* ordered Hf$_{0.5}$Ti$_{0.5}$Ge (Amm2), ε$_{biax}$ = +2% in the (001) plane: PBEsol maximum distance from Ti to its first-shell neighbors 3.027 Å, out-of-plane strain normal to (001) -2.556 %
* Ti-Nb-Mo-Al compound Ti$_{2}$NbMoAl$_{12}$ (Pmmm), ε$_{biax}$ = -1.5% in the (100) plane: PBEsol maximum distance from Ti to its first-shell neighbors 2.837 Å, out-of-plane strain normal to (100) 0.972 %
* Ti-W-Ir compound Ti$_{3}$W$_{3}$Ir$_{2}$ (Pmm2): r2SCAN maximum distance from Ti to its first-shell neighbors 3.092 Å
* HfTi5Si6 (Pmmm), at 5 GPa: r2SCAN maximum distance from Ti to its first-shell neighbors 2.862 Å, volume strain ε$_{V}$ -3.583 %
* Ti3Sn (Cmcm), +1% biaxial strain in the (010) plane: PBE maximum distance from Ti to its first-shell neighbors 3.021 Å, out-of-plane strain normal to (010) -1.061 %
* TiO2 (Pnma), +1.5% biaxial strain in the (001) plane: PBE maximum distance from Ti to its first-shell neighbors 1.973 Å, out-of-plane strain normal to (001) -2.305 %
* iron titanium oxide Fe$_{2}$TiO$_{5}$ (Cmcm): PBEsol maximum distance from Ti to its first-shell neighbors 2.069 Å
* Ti$_{4}$CN$_{3}$ (Pmmm), ε$_{biax}$ = +4.5% in the (001) plane: PBEsol maximum distance from Ti to its first-shell neighbors 2.204 Å, out-of-plane strain normal to (001) -2.397 %
* ordered Hf$_{0.5}$Ti$_{0.5}$Si (Pmc2$_{1}$), ε$_{biax}$ = -1.5% in the (001) plane: PBE maximum distance from Ti to its first-shell neighbors 2.828 Å, out-of-plane strain normal to (001) 1.368 %
* titanium nickel silicide Ti$_{3}$NiSi$_{4}$ (Pm), under uniaxial strain of +0.75% in the [001] direction: PBE maximum distance from Ti to its first-shell neighbors 3.296 Å, mean transverse normal strain -0.266 %
* Ti$_{2}$Pt$_{2}$GeSi (Pmn2$_{1}$): r2SCAN maximum distance from Ti to its first-shell neighbors 3.413 Å
* titanium vanadium germanide TiVGe$_{2}$ (Pmm2): PBE maximum distance from Ti to its first-shell neighbors 2.946 Å
* titanium platinum silicide Ti$_{3}$PtSi$_{4}$ (Pm), under uniaxial strain of +2% in the [001] direction: PBEsol maximum distance from Ti to its first-shell neighbors 2.768 Å
* hafnium zirconium titanium oxide Hf$_{2}$ZrTiO$_{8}$ (C222): r2SCAN maximum distance from Ti to its first-shell neighbors 2.041 Å
* hafnium zirconium titanium oxide HfZr$_{2}$TiO$_{8}$ (Pm), +1.2% [010]/[100] shear strain: PBE (remark: doubtful) maximum distance from Ti to its first-shell neighbors 2.453 Å
* titanium silicide TiSi (Cmmm): PBEsol maximum distance from Ti to its first-shell neighbors 2.792 Å
* ordered Zr$_{0.4}$Ti$_{0.6}$N (C2/m), ε$_{biax}$ = -1.5% in the (001) plane: PBE maximum distance from Ti to its first-shell neighbors 2.221 Å, out-of-plane strain normal to (001) 0.938 %
* Hf3Zr3Ti2O16 (C2), -0.5% biaxial strain in the (010) plane: PBE maximum distance from Ti to its first-shell neighbors 1.921 Å, out-of-plane strain normal to (010) 0.345 %
* hafnium titanium niobium nitride HfTi$_{2}$NbN$_{4}$ (P2/m), under 16 GPa pressure: PBEsol maximum distance from Ti to its first-shell neighbors 2.093 Å, volume strain ε$_{V}$ -4.711 %
* LiTiV2O6 (Cm), -0.8% biaxial strain in the (100) plane: PBEsol maximum distance from Ti to its first-shell neighbors 2.066 Å, out-of-plane strain normal to (100) 0.696 %
* ordered Zr$_{0.5}$Ti$_{0.5}$Si (Pmn2$_{1}$), under uniaxial strain of -3% in the [100] direction: PBE maximum distance from Ti to its first-shell neighbors 2.815 Å, mean transverse normal strain 0.944 %
* Ti$_{3}$SiO$_{8}$ (P2/m), ε$_{biax}$ = -1.2% in the (001) plane: PBEsol maximum distance from Ti to its first-shell neighbors 2.012 Å, out-of-plane strain normal to (001) 1.378 %
* titanium tantalum niobium nitride TiTa$_{2}$Nb$_{2}$N$_{5}$ (C2/m), ε$_{biax}$ = +2% in the (010) plane: PBEsol maximum distance from Ti to its first-shell neighbors 2.277 Å, out-of-plane strain normal to (010) -0.829 %
* titanium tantalum silicide TiTaSi$_{4}$ (F222), under 16 GPa pressure: PBE maximum distance from Ti to its first-shell neighbors 3.143 Å, volume strain ε$_{V}$ -7.998 %
* zirconium titanium vanadium nitride ZrTi$_{2}$V$_{2}$N$_{5}$ (Immm), ε$_{biax}$ = -0.5% in the (001) plane: PBE maximum distance from Ti to its first-shell neighbors 2.218 Å, out-of-plane strain normal to (001) 0.345 %
* karrooite (MgTi$_{2}$O$_{5}$) (Cmcm): PBE maximum distance from Ti to its first-shell neighbors 2.212 Å
* Ti-Ta-Re compound TiTaRe$_{2}$ (Pmmm): PBEsol maximum distance from Ti to its first-shell neighbors 2.740 Å
* lead titanium hafnium oxide Pb$_{2}$TiHfO$_{6}$ (Pmm2), ε$_{biax}$ = -3% in the (001) plane: LDA maximum distance from Ti to its first-shell neighbors 1.973 Å, out-of-plane strain normal to (001) 5.422 %
* C54 TiSi$_{2}$, under uniaxial strain of +1.5% in the [100] direction: PBE maximum distance from Ti to its first-shell neighbors 2.788 Å, mean transverse normal strain -0.211 %
* ordered Zr$_{0.5}$Ti$_{0.5}$O$_{2}$ (Cmmm), ε$_{biax}$ = -2% in the (001) plane: PBE maximum distance from Ti to its first-shell neighbors 2.013 Å, out-of-plane strain normal to (001) 1.422 %
* titanium tantalum oxide TiTaO$_{4}$ (Cmmm), ε$_{biax}$ = +0.5% in the (100) plane: PBEsol maximum distance from Ti to its first-shell neighbors 2.029 Å, out-of-plane strain normal to (100) -0.177 %
* titanium platinum silicide TiPtSi$_{2}$ (Pmn2$_{1}$), ε$_{biax}$ = +1.5% in the (001) plane: PBE maximum distance from Ti to its first-shell neighbors 2.749 Å, out-of-plane strain normal to (001) -1.325 %